First-principles data

## Mn4Nb2Si5 in Ibam
SCAN results
largest local moment: 2.58 μB
saturation magnetization: 0.00 T
magnitude of the spin polarization at the Fermi level: 0.00 %
ferromagnetic stabilization energy relative to the lowest competing magnetic order: -63 meV per magnetic atom